Simulation summary

formula & space group & system & functional & remark & result \\
\hline
YScIn$_2$N$_4$ & P4mm & - & PET-MAD-S 1.6+D3(BJ) (machine-learned potential) & - & formation energy -1.08 eV per atom \\
SrMgAgAl$_2$ & Imm2 & - & HSE & doubtful: it includes the strain energy of another functional's geometry & formation energy -0.23 eV per atom \\
Li$_7$VN$_4$ & P4$_2$/nmc & neutral Li vacancy defect (Va$_{Li}$) (next to 4 Li, 4 N and 2 V), 48-atom simulation cell, with respect to the elemental phases & r²SCAN & - & formation energy 2.43 eV \\
LaPdGa & P$\bar{6}$m2 & neutral Pd interstitial (Pd$_{i}$), 36-atom simulation cell, with respect to the elemental phases & GGA-PBEsol & doubtful & formation energy -0.08 eV \\
(010)-oriented Ag$_2$CdSiS$_3$Te surface & Cm & 7.9 Å thin film & TM & - & ionization energy 5.85 eV \\
M'-YTaO$_4$ & - & Rh dopant on an Y site (RhY), 1 of 4 replaced & r²SCAN & - & substitution energy 9.29 eV \\
3R-CuInO$_2$ & - & Rh dopant on an In site (RhIn), 1 of 7 replaced & PBEsol+U & - & computed widest gap near the Fermi level 0.527 eV; computed gap between filled and empty levels 0.527 eV \\
(0001)-oriented D019 Co$_3$Pt surface & - & 8.2 Å thin film & r²SCAN & doubtful & density of states within about 0.2 eV of the Fermi level 0.785 states/eV per atom; spin polarisation near the Fermi level -51.30 % \\
MgZn$_2$S$_2$Te & P3m1 & - & HSE & - & computed widest gap near the Fermi level 1.529 eV; computed gap between filled and empty levels 1.529 eV \\
(10$\bar{1}$0)-oriented Mn$_5$Ni surface & P$\bar{6}$2m & 3.7 Å thin film & GGA-PBEsol & - & density of states within about 0.2 eV of the Fermi level 1.699 states/eV per atom \\
Hf3Zn3N & Fd-3m & In substituting for Hf, 1 in 12 & r²SCAN & - & density of states within about 0.4 eV of the Fermi level 0.511 states/eV per atom \\
V$_3$Cr$_5$ & Im$\bar{3}$m & neutral vanadium-on-Cr antisite (next to 8 Cr), simulation box of 32 atoms & GGA-PBEsol & - & density of states within about 0.4 eV of the Fermi level 0.805 states/eV per atom \\
TeAsCl & P6$_3$mc & - & LDA & doubtful: it includes the strain energy of another functional's geometry & formation energy -0.42 eV per atom \\
(010)-oriented ordered Tl$_2$S$_{0.5}$Se$_{0.5}$ surface & C2/m & 8.7 Å thin film & r²SCAN & - & mean distance to the nearest neighbour 2.873 Å; distance between the film's outermost nuclei 6.439 Å; shortest distance between two atoms 2.767 Å \\
Al$_5$S$_6$ & C2/m & - & HSE03 & - & density of states within about 0.4 eV of the Fermi level 0.207 states/eV per atom \\
Mo$_3$Co$_3$Al$_2$ & R32 & In dopant on an Al site (InAl), 1 of 8 replaced & r2SCAN+SOC & - & density of states within about 0.4 eV of the Fermi level 0.855 states/eV per atom \\
Ni$_2$AuIn & P4/mmm & - & r2SCAN+rVV10 & doubtful: the average over energy may be far from the value at the Fermi level itself, and can even change the other way & density of states within about 0.4 eV of the Fermi level 0.542 states/eV per atom \\
Cs$_2$AuCdO & P$\bar{1}$ & neutral Cs vacancy defect (VCs) (3-fold site), simulation box of 30 atoms & GAM & - & density of states within about 0.4 eV of the Fermi level 0.172 states/eV per atom \\
In$_2$TiO$_5$ & Cmcm & neutral Ti vacancy defect (VTi), simulation box of 32 atoms & HSE & - & mean outward shift of the defect site's first shell of neighbours -0.010 Å; largest shift of a host atom 0.763 Å \\
LiLuTe$_2$ & P$\bar{3}$m1 & neutral Te vacancy defect (VTe), simulation box of 36 atoms & HISS & doubtful: the run may have ended in a false, metastable or unconverged electronic or spin state & computed widest gap near the Fermi level 1.506 eV; net spin moment of the cell 0.000 μB; largest spin moment on one atom 0.026 μB \\
Pd5Pt3Te12 & Pm & - & GGA-PBEsol & - & density 9.489 g/cm³; mean distance to the nearest neighbour 2.654 Å; lattice constant a 6.959 Å; lattice constant b 4.021 Å; lattice constant c 16.72 Å; β of the conventional cell 97.98 ° \\
Zr$_2$Pt$_3$Si$_4$ & Cmce & - & mBEEF & doubtful: it includes the strain energy of another functional's geometry & formation energy -0.92 eV per atom \\
SrYAu2Al2 & Pmn21 & - & r²SCAN & - & volume 22.1 Å³ per atom \\
TiAuAl & Cmcm & - & r²SCAN & - & bulk modulus 144 GPa \\